DFT (r2SCAN) predicts that an O atom (bonded to 2 In and 1 Ga; to 3 In and 1 Ga without the defect; 1.79 Å from the defect) at an O vacancy (charge +2; the missing O was bonded to 1 In, 1 Ga and 2 Zn; nearest metals Zn at 2.1 Å, Zn at 2.2 Å, Ga at 2.2 Å, In at 2.3 Å and Ga at 2.9 Å) in melt-quenched amorphous InGaZnO4 (quench rate 3 K/ps) (remark: not checked against measurements; a learned potential made the glass; without the cell's charged background, about 0.2 eV higher per unit of positive charge; with the core hole its sign may differ) has an O 1s XPS binding energy shift (initial-state approximation) referenced to the mean of all O sites in the defect-free film of -0.18 eV and an O 1s binding energy shift without final-state effects, relative to the same atom in the absence of the defect of -0.46 eV.